Computed values

When ZrMo2 (Fd-3m) is measured, a = 7.53 Å (MgCu2 type, 68 wt% Mo alloy annealed at 1350 C for 150 h) and the density is 8605 kg/m³ (C15 Laves, polycrystal, X-ray density). ZrMo2 Laves phase was studied in r2SCAN, where its lattice parameter a equals 7.597 Å, its ρ equals 8.577 g cm⁻³, its ⟨d_NN⟩ equals 2.841 Å, its minimum distance from Zr to its nearest neighbors equals 3.150 Å and its longest Zr–X distance (X = first-shell neighbor) equals 3.290 Å.